Calculated properties

| crystal | space group | case | method | result |
|---|---|---|---|---|
| tetragonal Y5SnTe4 | No. 87 | - | r2SCAN+rVV10 | shear modulus 34 GPa; Young's modulus 87 GPa |
| trigonal lutetium oxysulfide (Lu2O2S) | No. 164 | (0001) face | r2SCAN | surface energy 1.12 J/m2 |
| YWO4 | P-1 | (10-1) surface | r2SCAN | surface energy 0.85 J/m2 |
| hexagonal thorium disilicide (ThSi2) | No. 191 | (11-20) face | r2SCAN+rVV10 | surface energy 1.17 J/m2 |
| FeAlGe | I4mm | - | r2SCAN | largest atomic moment 1.56 μB; magnetisation 0.00 T; size of the spin polarisation at Fermi level 0.00 %; lead of parallel spins over the best other order -16 meV per magnetic atom |
| rhombohedral CdPdF6 | No. 148 | - | r2SCAN+rVV10 | theoretical least direct gap 2.39 eV |
| (110)-oriented orthorhombic PrNb3O9 surface | No. 33 | - | r2SCAN | surface energy 1.16 J/m2 |
| orthorhombic ε-gallium oxide | - | - | G₀W₀@r2SCAN (with r2SCAN's spin-orbit coupling added) | theoretical least direct gap by G0W0 with spin-orbit coupling 4.96 eV; theoretical excess of the least direct gap over the band gap by G0W0 with spin-orbit coupling 0.00 eV |